Calculated properties

Crystal; Symmetry; System; Theory; Remark; Result
hcp Au; P63/mmc; -0.5% uniaxial strain along [11-20]; HSE12s; doubtful: the k-mesh, or the interpolation on it, may be too coarse; "energy relative to the unstrained cell -0.151 meV/atom; uniaxial stress, positive in tension 0.331 GPa"
BeZn5S4Se2; P3m1, no. 156; -; PBEsol; without LO-TO splitting; highest zone-center phonon frequency 587 cm⁻¹
InAlPAs; Pmm2; -; DD-RSH-CAM; -; calculated band gap 1.86 eV
MoPt2-type WPt2; -; external pressure of 4 GPa; HISS; -; volume 14.7 Å³ per atom